First-principles data

formula & case & method & remark & Ta-F bond length in the transition state (breaking bond) [Å] & absolute value of the transition-state imaginary frequency, frozen slab [cm-1] & net adsorbate charge at the transition state from Bader analysis [e] & ΔZPE‡ (forward) [eV] \\
\hline
bond scission in TaF$_5$* yielding TaF$_4$* + F* on Si-terminated TaSi$_2$(10$\bar{1}$2) after adsorption of an additional 15.7 Si atoms nm⁻² & in-plane cell area 1.53 nm² & rev-vdW-DF2 & the layer has a lower arrangement that the search missed; the surface itself rearranges; the layer is metastable & 2.54 & 14 & -0.69 & -0.01 \\